First-principles data

gaseous S2F2 (name: disulfur difluoride) was studied in ωB97X-D3(BJ), where its S–F bond length equals 1.630 Å and its S–S distance equals 1.894 Å.